According to PBEsol+DMFT, NiSn in P21/m, no. 11 (on the lattice of CuSn) has a largest lasting magnetic moment of any d shell in the paramagnetic regime of 0.087 Bohr magnetons, a maximum short-time (τ = 0) d-shell moment of 0.985 Bohr magnetons and a mass enhancement factor of 1.371.

At the PBEsol+DMFT level, VW in Cmmm shows a largest lasting magnetic moment of any d shell in the paramagnetic regime of 0.234 Bohr magnetons, a maximum short-time (τ = 0) d-shell moment of 1.842 Bohr magnetons and a mass enhancement factor of 1.203.

According to PBEsol+DMFT, Y2LuCrO in P4/mmm (at 15 GPa) has a largest lasting magnetic moment of any d shell in the paramagnetic regime of 4.108 Bohr magnetons and a maximum short-time (τ = 0) d-shell moment of 4.247 Bohr magnetons.

According to PBEsol+DMFT, NbTaAl2 in Cmmm, no. 65 has a largest lasting magnetic moment of any d shell in the paramagnetic regime of 0.079 Bohr magnetons, a maximum short-time (τ = 0) d-shell moment of 1.708 Bohr magnetons and a mass enhancement factor of 1.050.

According to PBEsol+DMFT, Mg2CoZn2Cu in C2/m has a largest lasting magnetic moment of any d shell in the paramagnetic regime of 0.221 Bohr magnetons, a maximum short-time (τ = 0) d-shell moment of 1.330 Bohr magnetons and a mass enhancement factor of 1.274.

At the PBEsol+DMFT level, LaNiO3 in R-3c shows a largest lasting magnetic moment of any d shell in the paramagnetic regime of 0.568 Bohr magnetons, a maximum short-time (τ = 0) d-shell moment of 1.355 Bohr magnetons and a mass enhancement factor of 2.699.

At the PBEsol+DMFT level, tetracobalt nitride in Pm-3m, no. 221 (-2% uniaxial strain along [111]) shows a largest lasting magnetic moment of any d shell in the paramagnetic regime of 1.706 Bohr magnetons and a maximum short-time (τ = 0) d-shell moment of 1.912 Bohr magnetons.

According to PBEsol+DMFT, Rb2NaRhF6 in Fm-3m, no. 225 has a largest lasting magnetic moment of any d shell in the paramagnetic regime of 0.030 Bohr magnetons and a maximum short-time (τ = 0) d-shell moment of 0.788 Bohr magnetons.

At the PBEsol+DMFT level, CoPtF6 in R-3, no. 148 shows a largest lasting magnetic moment of any d shell in the paramagnetic regime of 2.909 Bohr magnetons and a maximum short-time (τ = 0) d-shell moment of 2.927 Bohr magnetons.

According to PBEsol+DMFT, LiFeF4 in I-4 has a largest lasting magnetic moment of any d shell in the paramagnetic regime of 4.791 Bohr magnetons and a maximum short-time (τ = 0) d-shell moment of 4.810 Bohr magnetons.

According to PBEsol+DMFT, A15 Mo3Al in Pm-3n, no. 223 has a largest lasting magnetic moment of any d shell in the paramagnetic regime of 0.000 Bohr magnetons, a maximum short-time (τ = 0) d-shell moment of 1.755 Bohr magnetons and a mass enhancement factor of 1.103.

According to PBEsol+DMFT, CaRhSiN in P4/nmm has a largest lasting magnetic moment of any d shell in the paramagnetic regime of 0.032 Bohr magnetons, a maximum short-time (τ = 0) d-shell moment of 1.062 Bohr magnetons and a mass enhancement factor of 1.033.

At the PBEsol+DMFT level, Rh7Al in Fm-3m, no. 225 shows a largest lasting magnetic moment of any d shell in the paramagnetic regime of 0.116 Bohr magnetons, a maximum short-time (τ = 0) d-shell moment of 1.344 Bohr magnetons and a mass enhancement factor of 1.205.

According to PBEsol+DMFT, LaMnCoP2 in I-4m2 has a largest lasting magnetic moment of any d shell in the paramagnetic regime of 0.308 Bohr magnetons, a maximum short-time (τ = 0) d-shell moment of 1.909 Bohr magnetons and a mass enhancement factor of 1.257.

At the PBEsol+DMFT level, TiW in Cmmm, no. 65 shows a largest lasting magnetic moment of any d shell in the paramagnetic regime of 0.227 Bohr magnetons, a maximum short-time (τ = 0) d-shell moment of 1.628 Bohr magnetons and a mass enhancement factor of 1.145.

At the PBEsol+DMFT level, Rh3Co2 in I4/mmm, no. 139 shows a largest lasting magnetic moment of any d shell in the paramagnetic regime of 0.813 Bohr magnetons, a maximum short-time (τ = 0) d-shell moment of 1.691 Bohr magnetons and a mass enhancement factor of 1.871.